DFT results

[DFT-HSE06] Ca2AlCrF10 (P-1): net magnetization = 0.21 μB per atom
[GAM] FeSbO4 (I41md): net magnetization = 0.00 μB per atom